At the HSE06 level, the (10-11) surface of Li2CaAg2As2 in R-3m (11.2 Å film) (remark: doubtful: it includes the strain energy of another functional's geometry) shows a surface energy of 0.8 J/m2.